compound  system  method  remark  energy above the perovskite phase [meV per formula unit]
ilmenite LaAlO3  at equilibrium lattice parameters  LDA  not checked against measurements; the ilmenite-type cell is probably only metastable; the ilmenite-type cell's phonons weren't tested  1586.6